[r²SCAN] Sc3Zn in P63/mmc: magnetization M = 0.00 μB/atom
[r²SCAN] Hf4CoNi3 in Pmm2: magnetization M = 0.00 μB/atom
[r²SCAN+U] Ag2UBr6 in R-3: magnetization M = 0.22 μB/atom
[r²SCAN] ZrMn4Ge6 in Fmm2: magnetization M = 0.00 μB/atom